Calculated properties

Task: estimate the r²SCAN result for monoclinic AgZn3Al [Cm].
Answer: ⟨q_Bader⟩(Ag) -0.41 e, ⟨q_Bader⟩(Zn) -0.12 e and ⟨q_Bader⟩(Al) 0.77 e

Task: estimate the r2SCAN+rVV10 result for La2NI3 [C2/m].
Answer: ⟨q_Bader⟩(La) 1.84 e, ⟨q_Bader⟩(N) -1.72 e and ⟨q_Bader⟩(I) -0.65 e